First-principles data

Task: estimate the DFT (r2SCAN) result for Mg4InBi [P4/mmm].
Answer: real relative permittivity (n² − k²) at 633 nm 27 and imaginary dielectric function ε_2(633 nm) 22

Q: What does DFT (r2SCAN) give for Zr2CoCu [P4/mmm]?
A: The real relative permittivity (n² − k²) at 633 nm is 0.28 and the imaginary dielectric function ε_2(633 nm) is 14.

Task: estimate the DFT (r2SCAN) result for YPt7 [Fm-3m].
Answer: real relative permittivity (n² − k²) at 633 nm -11 and imaginary dielectric function ε_2(633 nm) 13

Q: What does DFT (r2SCAN) give for CaPt6Ga12 [R-3m]?
A: The real relative permittivity (n² − k²) at 633 nm is 4.5 and the imaginary dielectric function ε_2(633 nm) is 32.